Calculated properties

Formula	Case	Method	Remark	d_C-O [Å]	d_C-Mo [Å]	Adsorbate–substrate bond distance d(C–Cu) [Å]	Vertical offset Δz from the highest non-H atom of the pre-adsorption surface [Å]
clean Cu$_{2}$O(111) slab	C atom (bonded to O and Mo, and to Cu of the surface) of intact adsorbed Mo(CO)6, surface coverage 0.81 nm⁻²	r²SCAN+rVV10	another termination may be more stable; the surface is metastable, as it has a lower form; partly dissociated, with a bond stretched by over 18%; includes a rearrangement of the slab; a bond of the surface opens	1.16	2.09	1.98	1.4